Calculated properties

3C-SiC, manganese-for-carbon substitution, charge +2, 3 unpaired electrons, Mn relaxed off the site, like an interstitial beside a vacancy, no free-carrier scattering
functional: HSE06 (partly with r²SCAN force constants) + T-matrix and Boltzmann transport
remark: the same calculation in r2SCAN missed its lab check on dopants that give free carriers; the defect's scattering is probably a little low; leaves out scattering by the defect's spin or reorientation; may not be converged in the phonon mesh; rough, as it's largely extrapolated to long waves; from a small supercell, whose images affect the defect strongly
lattice thermal conductivity κL (300 K, 1e21 defects/cm³): 67.6 W m-1 K-1

α-Al2O3 (R-3c, No. 167), barium-for-aluminum substitution, charge -1, Ba relaxed off the site, no free-carrier scattering, 1e20 defects/cm³
functional: PBEsol (partly with r²SCAN force constants) + T-matrix and Boltzmann transport
remark: the same calculation in r2SCAN missed its lab check on dopants that give free carriers; the defect's scattering is probably a little low
lattice thermal conductivity perpendicular to the c axis at 300 K: 24.1 W m-1 K-1
κL ∥ c at 300 K: 24.5 W m-1 K-1

ZnInGaO4 (R3m), Er on Zn's site, ordered model, charge +1, no free-carrier scattering, 1e20 defects/cm³, averaged over directions
functional: r²SCAN + T-matrix and Boltzmann transport
remark: this method missed its lab check on dopants that give free carriers; the defect's scattering is probably a little low; the real, disordered material conducts heat much less well
lattice thermal conductivity κL at 300 K including only the force-constant perturbation of the defect: 22.1 W m-1 K-1

cubic diamond (C), cobalt at an interstitial site, charge -1, no free-carrier scattering
functional: HSE06 (partly with r²SCAN force constants) + T-matrix and Boltzmann transport
remark: the same calculation in r2SCAN missed its lab check on dopants that give free carriers; from a small supercell, whose images affect the defect strongly
lattice thermal conductivity (LTC) with 1 × 10^17 defects/cm^3 at T = 300 K: 2580 W m-1 K-1
phonon thermal conductivity at 300 K and a defect density of 1 × 10¹⁸ cm⁻³: 2330 W m-1 K-1
κL at 300 K with 1 × 10¹⁹ defects/cm³: 1410 W m-1 K-1
lattice thermal conductivity at 300 K for a defect concentration of 1 × 10²⁰ cm⁻³: 442 W m-1 K-1